At the PET-OMat-S (machine-learned potential) level, Li$_{3}$NbS$_{4}$ (No. 215) (lattice parameters set to Li$_{3}$CrS$_{4}$ values) shows a G$_{H}$ of 13.70 GPa, a VRH-averaged elastic modulus E of 32.06 GPa, a single-crystal elastic constant C11 of 43.08 GPa, a single-crystal elastic constant C12 of 2.74 GPa, a single-crystal elastic constant C44 of 10.53 GPa and a Poisson's ratio (Hill) of 0.170.

According to PBEsol, HfSnSe$_{4}$ (No. 10) (remark: doubtful: it includes the strain energy of another functional's geometry) has an E$_{f}$ of -0.8 eV atom⁻¹.